formula  space group  method  result
monoclinic NaY₂AgSe₄  P2/m  HSE06  lowest zone-centre optic mode frequency (negative when imaginary) 22.15 cm^-1
Cs3TlCl4  I4/mmm  PBEsol  Debye temperature from elastic constants 128.9 K
tetragonal NbVPt₃Zn  I4/mmm  r2SCAN  heat of formation -0.66 eV atom⁻¹
rhombohedral In₂Al₃P₅  R3m  PET-OMat-S (machine-learned potential)  volume 23.0 Å³/atom